At the r²SCAN level, GaAsS4 (I-4) (using the InAsS4 cell parameters) shows a calculated energy gap of 2.30 eV.